Calculated properties

Within HSE06, orthorhombic ordered Na₀.₇₅Li₀.₂₅O [Amm2] is found to have a computed min. direct gap of 4.266 eV.
Within LC-ωPBE, bcc sulfur hexafluoride [Im3̄m] is found to have a computed min. direct gap of 15.29 eV.